Simulation summary

At the DFT (PBEsol) level, a neutral N interstitial in Ag3Al4 (I4/mmm) (35-atom cell, Ag-rich) (remark: doubtful) shows an energy of formation of -0.1 eV.